a-InGaZnO4 (low density, 5.24 g/cc), O atom (neighbours Ga at 1.84 Å (which has 4 O), Ga at 1.84 Å (4 O), Zn at 2.02 Å (4 O)), melt-quench model no. 7, without defects by HSE06 ΔSCF on r2SCAN geometries (remark: not checked against measurements; a learned potential made the glass) → core-level O 1s binding-energy shift (relative to its element's mean in the defect-free film) 0.43 eV